We ran LDA on a ClF$_2$Na(10$\bar{1}$0) slab (R$\bar{3}$m) (5.4 Å thick) and found that its E$_{vac}$ − E$_{VBM}$ is 6.16 eV.
We ran r²SCAN+D3(BJ) on a FrO$_2$Y(11$\bar{2}$0) slab (P6$_3$/mmc) (5.3 Å thick) and found that its E$_{vac}$ − E$_{VBM}$ is 2.85 eV.
When an O$_3$SZn$_4$(100) slab (I$\bar{4}$2m) (11.9 Å thick) is calculated with PBEsol, the E$_{vac}$ − E$_{VBM}$ is 4.84 eV.
When a 2D sheet of Pt$_3$S$_2$Se$_6$V (Pm) (2-layer slab) is calculated with HSE12s, the E$_{vac}$ − E$_{VBM}$ is 5.66 eV.
When an As$_4$BGa$_2$In(11$\bar{2}$0) slab (R3m) (5.9 Å thick) is calculated with r²SCAN, the E$_{vac}$ − E$_{VBM}$ is 4.78 eV.
We ran HSE12s on a L-FMg$_2$N(001) slab (5.0 Å thick) and found that its E$_{vac}$ − E$_{VBM}$ is 4.43 eV.
We ran HISS on a BaO$_5$Sr$_4$(010) slab (C2/m) (5.5 Å thick) and found that its E$_{vac}$ − E$_{VBM}$ is 3.85 eV.
We ran r²SCAN on an AsGeNSr$_2$(010) slab (P2$_1$/m) (3.9 Å thick) and found that its E$_{vac}$ − E$_{VBM}$ is 3.65 eV.